DFT results

compound, system, theory, remark, result
amorphous ternary oxide containing gallium and zinc in a mole ratio of 1 to 1, "Ga atom (bonded to 4 O; 3.05 Å from the defect) at an O vacancy (charge +2; the missing O was bonded to 2 Ga and 1 Zn; nearest metals Ga at 3.0 Å, Zn at 3.0 Å, Ga at 3.0 Å, Ga at 3.0 Å and Ga at 3.7 Å)", r2SCAN, "such values missed their lab check; a learned potential made the glass; includes a lasting rearrangement of the glass; the sign means little, as η is near 1", ⁷¹Ga quadrupole coupling C_Q (eQV_zz/h) 24.6 MHz; asymmetry ηQ of the quadrupole coupling tensor 0.90
amorphous ternary oxide containing gallium and zinc in a mole ratio of 5 to 1, "Ga atom (bonded to 4 O; 3.60 Å from the defect) at an O vacancy (charge +2; the missing O was bonded to 3 Ga; nearest metals Ga at 1.9 Å, Ga at 2.8 Å, Ga at 2.9 Å, Ga at 3.1 Å and Ga at 3.6 Å)", r2SCAN, such values missed their lab check; a learned potential made the glass; includes a lasting rearrangement of the glass, ⁷¹Ga quadrupole coupling C_Q (eQV_zz/h) -15.9 MHz; asymmetry ηQ of the quadrupole coupling tensor 0.61
amorphous ternary oxide containing gallium and zinc in a mole ratio of 2 to 1, "Ga atom (bonded to 4 O; 3.27 Å from the defect) at interstitial H (charge -1; as H on metal; nearest metals Ga at 1.6 Å, Zn at 2.5 Å, Zn at 3.0 Å, Zn at 3.1 Å and Zn at 3.2 Å)", r2SCAN, such values missed their lab check; a learned potential made the glass; usually not the lowest form at this charge, ⁷¹Ga quadrupole coupling C_Q (eQV_zz/h) 10.6 MHz; asymmetry ηQ of the quadrupole coupling tensor 0.58
a-InGaZnO (In:Ga:Zn = 2:3:1), "Ga atom (bonded to 4 O; 3.96 Å from the defect) at interstitial H (charge -1; as a hydroxyl; nearest metals Ga at 2.4 Å, Ga at 2.5 Å, In at 2.6 Å, Ga at 2.7 Å and In at 2.9 Å)", LAK on r2SCAN geometries, "such values missed their lab check; a learned potential made the glass; it may ionize in a larger cell; metals trap two of the electrons, and in HSE06 such forms are almost never as stable as charge +1", ⁷¹Ga quadrupole coupling C_Q (eQV_zz/h) 13.9 MHz
amorphous Ga2O3, "Ga atom (bonded to 5 O; to 4 O without the defect; 2.43 Å from the defect) at interstitial H (charge -1; as a hydroxyl; nearest metals Ga at 2.4 Å, Ga at 2.4 Å, Ga at 2.6 Å, Ga at 2.6 Å and Ga at 2.6 Å)", LAK on r2SCAN geometries, such values missed their lab check; a learned potential made the glass; metals trap two of the electrons; includes a lasting rearrangement of the glass, ⁷¹Ga quadrupole coupling C_Q (eQV_zz/h) 3.9 MHz
amorphous In-Ga-Zn oxide (In:Ga:Zn = 1:2:1), "Ga atom (neighbours O at 1.86, 1.87 and 1.90 Å; H at 1.57 Å; nearest metal Zn at 2.99 Å; 1.57 Å from the defect) at an O vacancy holding two H (charge +2; as one H on metal and a hydroxyl; the missing O was bonded to 2 Ga and 1 Zn; nearest metals Ga at 1.6 Å, Zn at 2.7 Å, Ga at 2.8 Å, Ga at 2.8 Å and Ga at 3.1 Å)", LAK on r2SCAN geometries, such values missed their lab check; a learned potential made the glass, ⁷¹Ga quadrupole coupling C_Q (eQV_zz/h) 27.9 MHz; asymmetry ηQ of the quadrupole coupling tensor 0.76
a-InGaZnO (In:Ga:Zn = 1:4:1), "Ga atom (bonded to 4 O; to 5 O without the defect; 2.45 Å from the defect) at an O vacancy holding two H (charge 0; as two H on metals; the missing O was bonded to 2 Ga and 1 Zn; nearest metals Ga at 1.8 Å, Ga at 2.4 Å, Zn at 2.6 Å, Ga at 3.0 Å and Ga at 3.6 Å)", r2SCAN, such values missed their lab check; a learned potential made the glass; includes a lasting rearrangement of the glass, ⁷¹Ga quadrupole coupling C_Q (eQV_zz/h) -25.0 MHz; asymmetry ηQ of the quadrupole coupling tensor 0.66
"a-InGaZnO4 (low density, 5.24 g/cc)", "Ga atom (bonded to 4 O; to 5 O without the defect; 2.60 Å from the defect) at an O vacancy with one H 3.1 Å away (charge -1; as H on metal; the missing O was bonded to 1 In, 2 Ga and 1 Zn; the metals nearest to the vacant site are Zn at 1.6 Å, In at 2.0 Å, Ga at 2.3 Å, In at 3.2 Å and Ga at 3.4 Å)", LAK on r2SCAN geometries, "such values missed their lab check; a learned potential made the glass; it may ionize in a larger cell; metals trap two of the electrons, and in HSE06 such forms are almost never as stable as charge +1; the sign means little, as η is near 1", ⁷¹Ga quadrupole coupling C_Q (eQV_zz/h) -20.7 MHz